First-principles data

DFT-r2SCAN predicts that Mn3Co3Ge2As (P-62m) has a formation energy of -0.24 eV per atom.

DFT-PBEsol predicts that ScZrN2 (No. 194) has a formation energy of -2.03 eV per atom.

r2SCAN+rVV10 predicts that GePo (No. 160) has a formation energy of 0.09 eV per atom.

r2SCAN+U gives m-lanthanum vanadate a formation energy of -3.21 eV per atom.